First-principles data

Crystal  Symmetry  Method  net magnetic moment μ [μB/atom]
Li5RuO4  C2/m  r²SCAN  0.3